Computed values

LaZnAl in Imm2, (100) surface, 4.6 Å film
functional: r2SCAN+D4
surface energy: 1.24 J/m²

(1 0 0) Ni2HfGe2 surface in I4/mmm, 7.6 Å film
functional: WC
remark: doubtful: it includes the strain energy of another functional's geometry
surface energy: 2.02 J/m²

(11-20) SrAg2Zn surface in R3m, 6.8 Å film
functional: GGA-PBEsol
remark: doubtful: the cells may differ in a second way, such as a distortion that only some of them made, so their differences needn't come from the stated change
surface energy: 0.79 J/m²

(1 1 0) Ti3TaRu2 surface in P4/mmm, 8.6 Å film
functional: HSE06 hybrid DFT
remark: doubtful: it includes the strain energy of another functional's geometry
surface energy: 2.62 J/m²

NbPt2Pd6 in C2/m, (001) surface, 11.8 Å film
functional: r2SCAN meta-GGA
surface energy: 1.62 J/m²

(0 0 1) Co4GaSe8 surface in F-43m, 15.0 Å film
functional: r2SCAN+rVV10
surface energy: 0.48 J/m²

VSnS4 in P21/c, (001) surface, 6.2 Å film
functional: HSE06 hybrid DFT
remark: doubtful: it includes the strain energy of another functional's geometry
surface energy: 0.05 J/m²

(11-20) Mg2PdAl surface in P63/mmc, 10.9 Å film
functional: EAM (force field)
surface energy: 0.78 J/m²

(11-20) ordered Sc0.25In0.25Al0.5N surface in P3m1, 6.6 Å film
functional: DFT-LDA
remark: doubtful: it includes the strain energy of another functional's geometry
surface energy: 1.64 J/m²

(1 1 0) Ba2SrMg surface in P4mm, 15.0 Å film
functional: DFT-LDA
remark: doubtful: it includes the strain energy of another functional's geometry
surface energy: 0.57 J/m²

(1 1 0) Cu7Al3 surface in C2/m, 7.1 Å film
functional: GGA-PBEsol
remark: doubtful: the cells may differ in a second way, such as a distortion that only some of them made, so their differences needn't come from the stated change
surface energy: 1.78 J/m²

(0001) Ti2Mo5 surface in R-3m, 19.1 Å film
functional: rMS-RPBEl
remark: doubtful: it includes the strain energy of another functional's geometry
surface energy: 3.34 J/m²

(10-10) Hf4CN3 surface in P-3m1, 10.9 Å film
functional: MACE-MPA-0 (machine-learned potential)
surface energy: 2.09 J/m²

(1 0 0) Ca6ZnAl surface in I4/mmm, 10.5 Å film
functional: PET-OMat-S (machine-learned potential)
surface energy: 0.46 J/m²

(11-20) CaLaPTe surface in R3m, 19.5 Å film
functional: SevenNet-0 (machine-learned potential)
surface energy: 0.80 J/m²

(1 0 0) BaGa surface in I4/mmm, 7.3 Å film
functional: SevenNet-0 (machine-learned potential)
surface energy: 0.31 J/m²